With r2SCAN, we obtain for Gd7YO12 (gadolinium yttrium oxide) [I2_12_12_1, orthorhombic] a magnetization M of 0.35 Bohr magnetons per atom.